According to r2SCAN, the RbCu$_6$Sb$_2$(0001) surface (R$\bar{3}$m) has a vacuum work function of 1.42 eV.
At the optB86b-vdW level, PbTaF9 (C2/c) shows an energy relative to competing phases of 31 meV per atom.